Simulation summary

F5IMnSr2 [Immm] by HSE06 -> largest atomic moment 4.27 μB, magnetisation 0.00 T, lead of parallel spins over the best other order -11 meV per magnetic atom
F6FeMo [R-3] by PBE0 -> band gap by PBE0 2.75 eV